Calculated properties

## unfunctionalized (10-10) face of ZnO in the wurtzite structure, surface Zn atom (bonded to 3 O, and to N of the adsorbate; 0.1 Å above the adsorbate-free surface's top heavy atom) beside the adsorbed product of the step SiMe3(NMe2) → SiMe3* + NMe2*, at a coverage of 0.75/nm²
HSE06 ΔSCF on r2SCAN+rVV10 geometries results
remark: its lab check passed, but had no case like this; the product may have lower forms
XPS chemical shift of Zn 2p3/2 from the substrate component: -0.10 eV

## clean a-InGaZnO4 slab, surface Zn atom (bonded to 3 O, and to F of the adsorbate; 1.6 Å below the adsorbate-free surface's top heavy atom) beside reacted NF3 (split into NO (with O from the slab, on O), F (on In and Zn) and 2 × F (on Ga)), at a coverage of 0.86/nm²
PBEsol ΔSCF on r2SCAN+rVV10 geometries results
remark: its lab check passed, but had no case like this; one small patch, and a learned potential made the glass; other products may be lower
XPS chemical shift of Zn 2p3/2 from the substrate component: 0.88 eV